First-principles data

With r2SCAN, we obtain for Mg7S2Se3Te2 in R3m, rhombohedral a conduction-band effective mass of 0.24 m0.
With r2SCAN, we obtain for Au2CaSiTe4 in I-42m (remark: without LO-TO splitting) an ω_max(Γ) of 337 cm-1.
With rVV10, we obtain for OsNO2F6 in Cmmm, orthorhombic (at 6 GPa) a wavenumber of the lowest-lying optical phonon at the Brillouin zone centre (negative if imaginary) of -56.03 cm-1.
Calculations on KAu2PSe4 in I222, orthorhombic (at 3 GPa) with HSE06 yield a computed electronic band gap of 1.20 eV.